First-principles data

r2SCAN predicts that BaZnO2 [Pna21] has a unit cell dimension a of 6.340 Å, a b of 7.341 Å, a c-axis lattice parameter of 5.862 Å, a D_calc of 5.714 g/cm3, a mean nearest-neighbour distance of 2.109 Å and a minimum distance between any two atoms of 1.966 Å.
r2SCAN gives a (110)-oriented intermetallic NbMnCoGa surface [F-43m] (thickness t = 4.2 Å) a DOS near E_F (about ±0.2 eV) of 0.577 states/eV per atom, a DOS spin polarization near E_F of 12.30 % and a maximum atom-resolved spin moment of 3.334 μB.
PBEsol predicts that a (110)-oriented intermetallic Y3Co2Ni surface [P4/mmm] (thickness t = 4.7 Å) has a DOS spin polarization near E_F of -23.21 % and a maximum atom-resolved spin moment of 0.592 μB.
PBEsol predicts that an indium substitutional on magnesium in intermetallic MgYAu2 [P63/mmc] (1-in-8 replacement) has a DOS near E_F (about ±0.4 eV) of 0.523 states/eV per atom.
PBEsol gives a (11-20)-oriented surface of YbCuSb (ytterbium copper antimonide) [P63mc] (thickness t = 6.7 Å) a surface energy of 1.07 J m-2.
SCAN+rVV10 gives a neutral hafnium antisite on the zirconium site in HfZrGe2As2 [P4mm] (24-atom supercell, referenced to the pure elements) (remark: doubtful: it includes the strain energy of another functional's geometry) a ΔE_f of 0.39 eV.
r2SCAN+SOC predicts that a neutral titanium antisite on the palladium site (12-fold site) in TiPd5Si (titanium palladium silicide) [P4/mmm] (calculated in a cell of 28 atoms) has a DOS near E_F (about ±0.4 eV) of 0.456 states/eV per atom.
r2SCAN gives VCl3 (vanadium chloride) [R-3] a magnetization M of 0.50 μB/atom.
WC predicts that intermetallic Sc2NiGa [P4/mmm] has a DOS near E_F (about ±0.4 eV) of 0.650 states/eV per atom.
r2SCAN gives a lead substitutional on arsenic (site 4 of 4) in Hf2Zr2Ni3As8 (hafnium zirconium nickel arsenide) [P-4m2] (12.5% Pb-doped) a unit cell dimension a of 3.872 Å, a c-axis lattice parameter of 17.66 Å, a ⟨d_NN⟩ (dopant site, 4-fold coordination) of 2.609 Å and a relative change in mean atomic volume of 4.614 %.
PBEsol predicts that the (100) surface of Al2BP2As [I-4m2] (5.5 Å film) has a surface energy of 0.96 J m-2.
r2SCAN+D3(BJ) predicts that a magnesium substitutional on indium in Bi2Te3-type In2Te3 [R-3m] (1-in-14 replacement) has a unit cell dimension a of 4.274 Å, a c-axis lattice parameter of 28.92 Å, a ⟨d_NN⟩ (dopant site, 6-fold coordination) of 2.969 Å and a relative change in mean atomic volume of -1.056 %.
r2SCAN+rVV10 predicts that a (010)-oriented surface of CsLiPbSe2 (cesium lithium lead selenide) [C2/m] (thickness t = 9.0 Å) has a conduction band minimum below the vacuum level of 1.48 eV.
AM05 gives a neutral selenium vacancy in ZrSnS3Se [Imm2] (24-atom supercell, referenced to the pure elements) (remark: doubtful: it includes the strain energy of another functional's geometry) a ΔE_f of 1.35 eV.
HSE06 predicts that the (100) surface of Ba4LaO5 [I4] (12.8 Å film) (remark: doubtful: it includes the strain energy of another functional's geometry) has a surface energy of 0.42 J m-2.
MACE-MPA-0 (machine-learned potential) predicts that the (010) surface of Pb4SnSe4Te [Cm] (8.7 Å film) has a surface energy of 0.20 J m-2.
PBEsol gives a titanium substitutional on molybdenum (next to 4 Mo, 2 Ta and 2 W) in intermetallic Ta2W3Mo3 [Pmm2] (1-in-12 replacement) a substitution energy of -0.24 eV.
LDA gives an indium substitutional on gallium (6-fold site) in intermetallic BaIr2Ga3 [Cmcm] (1-in-12 replacement) (remark: doubtful: it includes the strain energy of another functional's geometry) a substitution energy of 0.80 eV.
r2SCAN gives a (110) film of SrCaPtAu (about 8 Å thick, with Pd for the outermost Au) (remark: doubtful) a DOS near E_F (about ±0.2 eV) of 0.294 states/eV per atom.
HSE06+D3(BJ) gives a gallium substitutional on vanadium in MoVSe4 (molybdenum vanadium selenide) [P-3m1] (1-in-6 replacement) a total spin magnetic moment of the cell of 5.162 μB and a maximum atom-resolved spin moment of 1.347 μB.
PBEsol predicts that a neutral titanium vacancy (site 2 of 5) in Ti5V3C4 (titanium vanadium carbide) [Cm] (36-atom supercell, referenced to the pure elements) has a ΔE_f of 5.05 eV.
PBEsol gives a sulfur substitutional on phosphorus (site 1 of 2) in AlB3P2As2 [P3m1] (1-in-8 replacement) a DOS near E_F (about ±0.4 eV) of 0.233 states/eV per atom.
HSE06 gives an oxygen substitutional on nitrogen (next to 2 Nb, 1 Ti and 3 W) in TiNbW2N4 (titanium niobium tungsten nitride) [Amm2] (1-in-12 replacement) a DOS near E_F (about ±0.4 eV) of 0.296 states/eV per atom.
MGGAC predicts that a (100)-oriented surface of InGaS2 (indium gallium sulfide) [C2/c] (thickness t = 11.7 Å) has a VBM depth below vacuum of 5.46 eV.